{"formula": "K2HgF6", "sg": "Fm-3m", "xc": "GGA-PBE", "formation energy from the elements [eV/atom]": -1.79}